SnGe2Se3 (space group P-3m1), +3% biaxial strain in the (0001) plane by PBEsol -> volume per atom 23.8 Å³/atom
SnO (stannous oxide), freestanding sheet, biaxial in-plane strain ε = +2% by LDA -> calculated band gap E_g 2.72 eV
Bi2SbTe3 (space group P3m1), +2% biaxial (0001) strain at constant perpendicular cell length by PBE+D3(BJ) -> mean NN distance 3.101 Å, minimum first-shell distance around Bi 3.079 Å, distance from Bi to its farthest first-shell neighbor 3.542 Å
γ-tin(II) fluoride, +1.5% uniaxial deformation along [001] by PBEsol -> average electron effective mass 0.66 m_0